Simulation summary

| formula | symmetry | case | theory | remark | result |
|---|---|---|---|---|---|
| Ag₄Rb₃KSe₄ | I4mm, #107 | +3.6% shear strain between [001] and [110] | DFT-HSE06 | - | average nearest-neighbor distance 3.005 angstrom; shortest bond length from K to its first coordination sphere 3.370 angstrom; largest K–ligand distance in the first coordination shell 3.468 angstrom |
| AlGa₂InP₄ | P4̄m2, #115 | +1% biaxial strain in the (001) plane, other dimensions held | DFT-r2SCAN | - | average nearest-neighbor distance 2.409 angstrom; shortest bond length from P to its first coordination sphere 2.389 angstrom; largest P–ligand distance in the first coordination shell 2.534 angstrom |
| In₂KCsO₂ | Cm, #8 | +1.2% shear strain between [001] and [010] | DFT-HSE06 | - | average nearest-neighbor distance 2.431 angstrom; shortest bond length from In to its first coordination sphere 2.184 angstrom; largest In–ligand distance in the first coordination shell 2.312 angstrom |
| Al₄InN₅ | R3̄m, #166 | +1.6% biaxial strain in the (0001) plane, other dimensions held | DFT-r2SCAN | - | average nearest-neighbor distance 2.087 angstrom; shortest bond length from In to its first coordination sphere 2.268 angstrom; largest In–ligand distance in the first coordination shell 2.268 angstrom |
| AlNi₇ | I4/mmm, #139 | +1.5% biaxial strain in the (100) plane, other dimensions held | DFT-r2SCAN | - | average nearest-neighbor distance 2.470 angstrom; shortest bond length from Ni to its first coordination sphere 2.456 angstrom; largest Ni–ligand distance in the first coordination shell 2.541 angstrom |
| Zr2VC3 | P4/mmm | on the lattice of Ta2VC3 | DFT-r2SCAN | - | average nearest-neighbor distance 2.128 angstrom; average of the 6 shortest interatomic distances from the Zr site 2.206 angstrom |
| Zr₃SnSTe₇ | P3m1, #156 | -3.6% biaxial strain in the (0001) plane, other dimensions held | r2SCAN+rVV10 | - | average nearest-neighbor distance 2.828 angstrom; shortest bond length from Sn to its first coordination sphere 2.884 angstrom; largest Sn–ligand distance in the first coordination shell 2.884 angstrom |
| Au2HgSiS3Te | Cm | +2.25% biaxial strain in the (001) plane, other dimensions held | DFT-r2SCAN | - | average nearest-neighbor distance 2.314 angstrom; shortest bond length from Te to its first coordination sphere 2.557 angstrom; largest Te–ligand distance in the first coordination shell 3.080 angstrom |
| FeMn₂Si | F4̄3m, #216 | on the lattice of Mn2FeGe | DFT-r2SCAN | - | average nearest-neighbor distance 2.540 angstrom; average of the 8 shortest interatomic distances from the Si site 2.540 angstrom |
| Ga₂AsSb | P3m1, #156 | on the lattice of Al2AsSb | DFT-PBEsol | - | average nearest-neighbor distance 2.520 angstrom; average of the 4 shortest interatomic distances from the Ga site 2.568 angstrom |
| InHg₂CuSe₄ | I4̄, #82 | +1% biaxial strain in the (001) plane, other dimensions held | DFT-r2SCAN | - | average nearest-neighbor distance 2.522 angstrom; shortest bond length from Hg to its first coordination sphere 2.707 angstrom; largest Hg–ligand distance in the first coordination shell 2.708 angstrom |
| GaLiSeS | I2₁2₁2₁, #24 | +1.5% biaxial strain in the (001) plane, other dimensions held | DFT-r2SCAN | - | average nearest-neighbor distance 2.380 angstrom; largest S–ligand distance in the first coordination shell 2.494 angstrom |
| OsO4 | I-42m | at 8 GPa | HSE06+D3 | doubtful: two programs disagree under rVV10 | average nearest-neighbor distance 1.696 angstrom; shortest bond length from O to its first coordination sphere 1.696 angstrom; largest O–ligand distance in the first coordination shell 1.696 angstrom |
| GaSc₄N₅ | Immm, #71 | on the lattice of Sc4InN5 | DFT-PBEsol | - | average nearest-neighbor distance 2.235 angstrom; average of the 6 shortest interatomic distances from the Ga site 2.231 angstrom |
| VZrHf₂N₄ | P6̄m2, #187 | on the lattice of Hf2ZrTiN4 | DFT-r2SCAN | - | average nearest-neighbor distance 2.224 angstrom; average of the 6 shortest interatomic distances from the V site 2.175 angstrom |
| Ag₂CaSe₂ | P3̄m1, #164 | on the lattice of SrAg2Se2 | DFT-r2SCAN | - | average nearest-neighbor distance 2.827 angstrom; average of the 6 shortest interatomic distances from the Ca site 3.052 angstrom |
| SnAg₂MgS₄ | I4̄2m, #121 | on the lattice of MgAg2SnSe4 | DFT-r2SCAN | - | average nearest-neighbor distance 2.546 angstrom; average of the 4 shortest interatomic distances from the S site 2.616 angstrom |
| TiScBa₂O₆ | Fm3̄m, #225 | on the lattice of Ba2ScSnO6 | DFT-r2SCAN | - | average nearest-neighbor distance 2.209 angstrom; average of the 6 shortest interatomic distances from the Ti site 2.005 angstrom |
| V₂CdO₆ | Amm2, #38 | on the lattice of ZnV2O6 | DFT-HSE06 | - | average nearest-neighbor distance 1.733 angstrom; average of the 5 shortest interatomic distances from the Cd site 2.108 angstrom |
| delta′-Ti₂N | - | +2% biaxial strain in the (001) plane, other dimensions held | DFT-r2SCAN | - | average nearest-neighbor distance 2.043 angstrom; shortest bond length from N to its first coordination sphere 2.043 angstrom; largest N–ligand distance in the first coordination shell 2.113 angstrom |
| ScSrNaF₆ | P312, #149 | - | DFT-HSE06 | doubtful: two programs disagree under PBEsol | average nearest-neighbor distance 2.099 angstrom; average of the 6 shortest interatomic distances from the Sc site 2.022 angstrom |
| CuHfGe | P6₃mc, #186 | on the lattice of HfCuSn | DFT-r2SCAN | - | average nearest-neighbor distance 2.683 angstrom; average of the 10 shortest interatomic distances from the Ge site 2.874 angstrom |
| Pd₂PtAg | P4/mmm, #123 | on the lattice of MgPtPd2 | DFT-r2SCAN | - | average nearest-neighbor distance 2.772 angstrom; average of the 12 shortest interatomic distances from the Ag site 2.780 angstrom |
| Al₃AsSb₂ | P3m1, #156 | -2.4% biaxial strain in the (0001) plane, other dimensions held | DFT-r2SCAN | - | average nearest-neighbor distance 2.529 angstrom; shortest bond length from Sb to its first coordination sphere 2.592 angstrom; largest Sb–ligand distance in the first coordination shell 2.644 angstrom |
| LuTi2Ga4 | I4/mmm | +3.6% uniaxial strain along [001], other dimensions held | DFT-r2SCAN | - | average nearest-neighbor distance 2.694 angstrom; shortest bond length from Ga to its first coordination sphere 2.609 angstrom; largest Ga–ligand distance in the first coordination shell 2.993 angstrom |
| RuLaBa₂O₆ | R3̄, #148 | +1.5% biaxial strain in the (0001) plane, other dimensions held | DFT-HSE06 | not the ground state | average nearest-neighbor distance 2.176 angstrom; shortest bond length from Ba to its first coordination sphere 2.824 angstrom; largest Ba–ligand distance in the first coordination shell 3.125 angstrom |
| MgGaScSe2Te2 | C2 | on the lattice of MgGaAlSe2Te2 | DFT-r2SCAN | - | average nearest-neighbor distance 2.523 angstrom; average of the 4 shortest interatomic distances from the Sc site 2.661 angstrom |
| PbGaO₃ | P3̄1m, #162 | on the lattice of AlPbO3 | DFT-r2SCAN | - | average nearest-neighbor distance 1.969 angstrom; average of the 6 shortest interatomic distances from the Ga site 1.945 angstrom |
| Hg₃Cd₃Se₅Te | P3m1, #156 | -1.5% biaxial strain in the (10-10) plane, other dimensions held | DFT-r2SCAN | - | average nearest-neighbor distance 2.651 angstrom; shortest bond length from Se to its first coordination sphere 2.623 angstrom; largest Se–ligand distance in the first coordination shell 2.663 angstrom |
| AgCoB | P4/nmm | on the lattice of MgCoB | DFT-r2SCAN | - | average nearest-neighbor distance 2.183 angstrom; average of the 14 shortest interatomic distances from the Ag site 2.797 angstrom |
| AgPd₂Lu | P4/mmm, #123 | on the lattice of ScPd2Ag | DFT-r2SCAN | - | average nearest-neighbor distance 2.808 angstrom; average of the 12 shortest interatomic distances from the Lu site 2.847 angstrom |
| MgCaLi₂Br₄Cl₂ | P1, #1 | +2% uniaxial strain along [010], other dimensions held | DFT-r2SCAN | - | average nearest-neighbor distance 2.570 angstrom; shortest bond length from Ca to its first coordination sphere 2.714 angstrom; largest Ca–ligand distance in the first coordination shell 2.940 angstrom |